First-principles data

transition state for the gas-phase protolysis reaction SiH<sub>2</sub>I<sub>2</sub> + CH<sub>3</sub>SH → SiHI<sub>2</sub>SCH<sub>3</sub> + H<sub>2</sub>, along the singlet reaction coordinate by ωB97X-D3(BJ) => forming-bond distance r(H–H) 1.18 Å, Mayer bond order of the nascent H–H bond 0.26
hydroxylated α-cristobalite SiO<sub>2</sub>(101) (single silanols, 4.9 OH/nm²), reaction O-Ti(OtBu)3* + H2O → O-Ti(OH)(OtBu)2* + tBuOH (co-reactant's ligand exchange; following O-H* + Ti(OtBu)4 → O-Ti(OtBu)3* + tBuOH; the grafted Ti is bonded to one O of the surface), calculated in a cell of 1.63 square nanometers by RPBE//r2SCAN+rVV10 (remark: r2SCAN+rVV10 missed its lab check on barriers; a higher saddle may lie on the way) => reaction barrier with respect to the adsorbed initial state 0.97 eV, ΔE<sub>TS</sub> (vs. separated reactants) 0.64 eV, reverse activation barrier E<sub>a</sub>,r with respect to the adsorbed products 0.23 eV, overall barrier for reaction and desorption, taken as the largest uphill energy difference from any earlier to any later state 0.97 eV
Al diffusion along the coherent interface of Cu(111) with two sheets of h-BN, 1:1 supercell match, relative rotation 0°, with the strain (0.7% and 0.7%) applied to BN by rev-vdW-DF2 (remark: the same calculation in r2SCAN missed its lab check; an idealized interface) => E<sub>m</sub>(Al_Cu–V_Cu) along [-101] 0.62 eV, E<sub>m</sub>(Al_Cu–V_Cu) along [1-21] 0.62 eV, E<sub>m</sub>^[-101] (Al interstitial/interstitialcy) 0.97 eV, E<sub>m</sub>^[1-21] (Al interstitial/interstitialcy) 0.97 eV
gaseous Fe(C11H16N)2 (C11H16N has SMILES c1cc[c-](CN2CCCCC2)c1), from the solid, SG P21/c, 2 formula units in the primitive cell by rev-vdW-DF2 => electric dipole moment 0.81 D, mean distance between bonded iron and carbon atoms 2.035 Å
the reactant complex of the gas-phase protolysis MoCl2F2 + HF → MoClF3 + HCl, triplet by ωB97M-V//ωB97X-D3(BJ) (remark: not checked against measurements) => H − H(separated reactants) at 298 K -39.4 kJ/mol
free-standing (001) slab of monoclinic (P21/c) Hf<sub>0.5</sub>Zr<sub>0.5</sub>O<sub>2</sub> with 6 cation layers, cations ordered in alternating Hf and Zr planes, 2 HF per surface, in-plane cell area 27 Å² by HSE06 on r2SCAN+rVV10 geometries (remark: not checked against measurements; sensitive to the arrangement of H) => magnitude of the vacuum-level offset between the two faces 0.48 eV, shift in bulk-based ionization potential from the bare-slab value (averaged over both surfaces) 0.07 eV
Ti-for-Cu substitution at the coincidence-site-lattice interface of θ-CuAl<sub>2</sub>(001) (Al-terminated) and α-quartz SiO<sub>2</sub>(0001) (O-terminated), substitution at the most open Cu site, coverage one solute per 1.08 nm², 3 and 5 surface cells matched, relative rotation 15°, SiO<sub>2</sub> strained 3.5% and -0.4% by r²SCAN (remark: not checked against measurements; an idealized interface, with no sites tried inside the SiO2; the partner has distorted) => bulk-to-segregation-site energy difference for the solute, substitutional in bulk CuAl<sub>2</sub> as reference (negative = exothermic segregation) -1.06 eV
clean Si<sub>0.5</sub>Ge<sub>0.5</sub>(100)-p(2×2) with buckled dimers, surface Si atom (bonded to 3 Ge, and to F of the adsorbate; 0.5 Å below the adsorbate-free surface's top heavy atom) beside reacted SiF4 (split into F3Si (on Ge) and F (on Si)), θ = 0.82 nm⁻² by HSE06 ΔSCF on r2SCAN+rVV10 geometries (remark: its lab check passed, but had no case like this; one random arrangement of the alloy; other products may be lower) => Si 2p3/2 binding energy (referenced to the vacuum level of the adsorbate-free surface, calibrated to one measured line) 105.37 eV, E<sub>B</sub>(Si 2p3/2) − E<sub>B</sub>(substrate Si 2p3/2) 1.14 eV
an adlayer of atomic N on Ir(100), 1.19 nm² cell by r2SCAN+rVV10//rev-vdW-DF2 (remark: the surface itself rearranges) => adsorbate formation energy averaged over the layer, 8.4 nm⁻², with the chemical potential set by N<sub>2</sub>(g) -0.10 eV, adsorbate formation energy averaged over the layer, 10.1 nm⁻², with the chemical potential set by N<sub>2</sub>(g) 0.02 eV, adsorbate formation energy averaged over the layer, 11.8 nm⁻², with the chemical potential set by N<sub>2</sub>(g) 0.14 eV, adsorbate formation energy averaged over the layer, 13.4 nm⁻², with the chemical potential set by N<sub>2</sub>(g) 0.21 eV
Ni_Co at the Σ5 (310)[001] STGB in fluorite-type CoSi<sub>2</sub>, solute coverage 1.12 atoms/nm² by r²SCAN (remark: a lower structure may exist) => min. Ni-Si interatomic distance, d<sub>min</sub> 2.33 Å, min. Ni-Co interatomic distance, d<sub>min</sub> 2.51 Å, Q<sub>Bader</sub> of solute Ni -0.19 e, Δδ<sub>n</sub> (normal expansion, relative to clean GB) 0.01 Å
initially bare Ag(111), after adsorbing 10.4 O per nm², 0.86 nm² cell by r2SCAN+rVV10 (remark: a rebuilt layer, which a real surface needn't reach; this method missed its lab check on level shifts) => electron work function 5.11 eV, work function change relative to the unmodified surface 0.61 eV
a-InZnO (In:Zn = 2:1), In atom (with a share of the trapped electrons; neighbours O at 2.08, 2.10, 2.17 and 2.27 Å; nearest metal In at 2.77 Å; 3.09 Å from the defect) at interstitial H (charge -1; as a hydroxyl; nearest metals Zn at 2.4 Å, Zn at 2.5 Å, In at 2.7 Å, In at 2.8 Å and In at 3.0 Å) by HSE06 ΔSCF on r2SCAN geometries (remark: not checked against measurements; a learned potential made the glass; metals trap two of the electrons, and in HSE06 such forms are almost never as stable as charge +1; includes a lasting rearrangement of the glass; without the cell's charged background, about 0.2 eV higher per unit of positive charge) => ΔE<sub>B</sub>(In 3d) with respect to the pristine-film In average -0.35 eV
nickel silicide NiSi (Pnma, #62), B<sub>i</sub> diffusion, at the highest saddle for in-plane diffusion in (001), B coordinated by 2 Ni and 3 Si, host Si displaced off lattice sites by r²SCAN => lower local-mode energy ħω_⊥ of boron transverse to the path (frozen host) 37 meV, vibrational quantum of B for the higher of two modes orthogonal to the reaction coordinate (rigid host) 106 meV
Si-centred dangling bond with C₃ back-bonds near the nitrogen-incorporated SiO<sub>2</sub>/4H-SiC polar-face interfaces, 0.7 Å into the 4H-SiC from interface 1, the Si face, (0001), of 4H-SiC against nitrided SiO2, total charge 0, reaction: Si• + HCl → Si-Cl + H by RPBE + transition-state theory with a kT/h prefactor (remark: one path at one site in one model; not checked against measurements) => log10 of the zero-point-energy-corrected forward reaction frequency in Hz (s⁻¹) at 125 °C 10.6, log10 of the zero-point-energy-corrected forward reaction frequency in Hz (s⁻¹) at 400 °C 11.7, log10 of the backward rate constant in s⁻¹, including ZPE correction, at 125 °C 7.1, log10 of the backward rate constant in s⁻¹, including ZPE correction, at 400 °C 9.7
amorphous SiO2 with one OH group to six Si (modelled as Si36O75H6), reaction Si-O + HBr → Si-Br + H-O of one molecule with one Si-O bond, at one 1.61 Å bond picked as typical, with the attacked Si bonded to 4 O, and the leaving O to 2 Si at an angle of 170° to the bond, before the molecule comes by r2SCAN+rVV10 (remark: the glass is a bond-switching model) => Bader effective charge of the Si being attacked 3.28 e, AIM charge on the departing oxygen atom -1.64 e
H-covered Ge(100)-p(2×1) with all dimers doubly occupied (one H per dimer Ge), Si atom (in SiH3; bonded to 3 H, and to Ge of the surface) of the adsorbed product of the step Ge-H* + SiH3(NiPr2) → Ge-SiH3* + HNiPr2, θ = 0.78 nm⁻² by PBEsol ΔSCF on r2SCAN+rVV10 geometries (remark: not checked against measurements; the product may have lower forms) => Si 2p3/2 core-level shift with respect to gaseous SiH<sub>3</sub>(NiPr<sub>2</sub>) (its Si bound to 3 H and N) -1.66 eV